isolated ZnO(0001) slab of 7 cation planes built from the P6_3mc wurtzite phase, 2×2 cell, with 2 × (OH⁻ added on the positive face and H⁺ added on the negative face), doped with 1 Be for Zn per 36 Å² cell, dopants in the outermost cation layer at the polarization's negative face | r2SCAN+rVV10 (remark: not checked against measurements) | mean bond-vector displacement upon doping in cation plane 7, counted from the positive polarization face 0.21 Å